Calculated properties

## Al on Si's site with added H near the interface of SiO2 on the polar faces of 4H-SiC, 0.6 Å into the 4H-SiC from interface 1, the Si face, (0001), of 4H-SiC against SiO2
HSE06 results
remark: one site in one model; its depth differs with its charge; not checked against measurements
binding energy with respect to atomic H (positive = exothermic binding), q = 0 → 0: 3.78 eV
BE vs. free H atom (EF at 4H-SiC VB edge, positive = bound): 3.78 eV
H removal energy referenced to the free atom at EF = (Ec + Ev)/2 of 4H-SiC (positive if bound): 2.48 eV
Eb vs. free H atom (EF = Ec of 4H-SiC, > 0 if bound): 0.92 eV

## C_O + H near the interface of amorphous SiO2 on amorphous InGaZnO4, depth in a-InGaZnO4 = 4.0 Å, relative to interface 1
r2SCAN results
remark: one site in one model; includes a wider rearrangement of the stack; an unsure charge correction; the passivant doesn't stay bonded at the defect; not checked against measurements
binding energy with respect to atomic H (positive = exothermic binding) at EF = EV of amorphous InGaZnO4: 5.14 eV
Eb(H) at EF = midgap of a-InGaZnO4 (vs. free H atom, Eb > 0 means bound): 4.39 eV
H binding energy with EF at the conduction band edge of a-InGaZnO4 (free-atom reference, positive = bound): 3.44 eV